Crystal & Space group & Theory & Result \\
\hline
ErMoO4 & I41/amd & MACE-MPA-0 (machine-learned potential) & Hill shear modulus 27.33 GPa; E$_{VRH}$ 76.31 GPa; elastic modulus C$_{11}$ 138.6 GPa; elastic modulus C$_{12}$ 104.0 GPa; elastic modulus C$_{13}$ 92.71 GPa; elastic modulus C$_{33}$ 293.3 GPa \\
Pb$_3$P$_4$ & P$\bar{4}$3m & DFT-PBEsol & enthalpy of formation 0.39 eV atom⁻¹ \\